First-principles data

formula  symmetry  method  remark  enthalpy of formation [eV per atom]  experimental value
B3N2As  Imm2  PBEsol  -  -0.35  -
Li5TaS5  C2/m  PBEsol  doubtful: it includes the strain energy of another functional's geometry  -1.19  -
Al3PAsSb  P3m1  PET-OMAD-S (machine-learned potential)  -  -0.32  -
ZnTe (zinc telluride)  Cmcm  PET-OMat-S (machine-learned potential)  -  -0.16  ZnTe (F-43m): formation enthalpy = -117.57 kJ/mol